[HSE06-D3(BJ)//r2SCAN+rVV10] Si(111) with one F on each top Si atom, etch step ClF(g) → Cl (on the site's own Si) + F (on the site's own Si), with the surface's Si-Si (the named bond) and Si-F parted (the first reaction of ClF near the Si-Si back bond of (*Si)3SiF), surface unit cell of 1.15 nm² (remark: r2SCAN+rVV10 missed its lab check on barriers; another bond may react more easily): activation barrier (from the adsorbed state) = 0.86 eV, transition-state energy (relative to the separated reactants) = 0.77 eV, reverse barrier = 4.47 eV, overall barrier (largest rise from any state to a later one) = 0.86 eV
[RPBE//r2SCAN+rVV10] hydroxylated α-cristobalite SiO2(101) with 4.9 single silanols per nm², reaction O-H* + HfBr4 → O-HfBr3* + HBr (first ligand exchange), surface cell area 1.63 nm² (remark: r2SCAN+rVV10 missed its lab check on barriers; a lower path may exist): activation barrier (from the adsorbed state) = 0.50 eV, transition-state energy (relative to the separated reactants) = 0.87 eV, reverse barrier (from an intermediate) = 0.61 eV, overall barrier (largest rise from any state to a later one, desorption included) = 0.87 eV